{"compound": "wurtzite gallium nitride", "space_group": "P63mc", "system": "point defect Ru_Ga, charge 0, spin 1/2, about Cs symmetry, nucleus: Ga with 4 N at 1.94 to 1.95 Å, 3.24 Å from the atom with the most spin, mean of 2 alike", "method": "PBEsol on HSE06 geometries", "remark": "the isotropic part lacks core polarization", "isotropic ⁶⁹Ga hyperfine coupling a [MHz]": 76.0, "axial ⁶⁹Ga hyperfine coupling b (A∥ = a + 2b) [MHz]": 2.19}